DFT results

amorphous SiO2 with 4.1 OH per nm², reaction [C4H7O2]* + HfCp(NMe2)3 → NMe2* + [C4H7O2]Hf(C5H5)(NMe2)2 (HfCp(NMe2)3 = (cyclopentadienyl)tris(dimethylamido)hafnium) at a full inhibitor layer of butanoic acid (bound by nPrCOOH + OH* → C4H7O2* + H2O; 3.4 per nm²), less one molecule per cell,, 1.45 nm² cell, gas at 10 Pa; transition-state theory on rev-vdW-DF2//r2SCAN+rVV10 (remark: not checked against measurements; a higher saddle may lie on the way; an unconfirmed saddle; one patch of a glass that a learned potential made; the by-product is still bonded; the separated products may be too high; the slab has a lower form; with estimated vibrations); log10 of the net rate per site in s⁻¹, ignoring competing reactions (150 °C) -15.8; log10 of the net rate per site in s⁻¹, ignoring competing reactions (250 °C) -13.8; log10 of the net rate per site in s⁻¹, ignoring competing reactions (350 °C) -12.3
a-InGaZnO4 (low density, 5.24 g/cc), O atom (neighbours Zn at 1.92 Å (which has 3 O), Zn at 2.07 Å (5 O), In at 2.15 Å (5 O), In at 2.18 Å (4 O); 2.98 Å from the defect) at interstitial H (charge -1; as H on metal; nearest metals In at 1.7 Å, Ga at 3.1 Å, Ga at 3.5 Å, Zn at 3.7 Å and Ga at 3.7 Å); LAK ΔSCF on r2SCAN geometries (remark: not checked against measurements; a learned potential made the glass; usually not the lowest form at this charge; without the cell's charged background, about 0.2 eV higher per unit of positive charge); core-level O 1s binding-energy shift (relative to its element's mean in the defect-free film) 0.22 eV